- zircon-type HfSiO₄, Cu at an interstitial site: DD-RSH-CAM (remark: this charge state isn't settled) nearest-neighbour distance dNN of Cu (neighbour: O), charge -3 1.97 Å, nearest-neighbour distance dNN of Cu (neighbour: O), charge -5 1.93 Å
- rutile GeO₂ in #136, Cu at an interstitial site: DD-RSH-CAM nearest-neighbour distance dNN of Cu (neighbour: O), charge +3 1.80 Å, nearest-neighbour distance dNN of Cu (neighbour: O), charge +2 1.81 Å, nearest-neighbour distance dNN of Cu (neighbour: O), charge +1 1.93 Å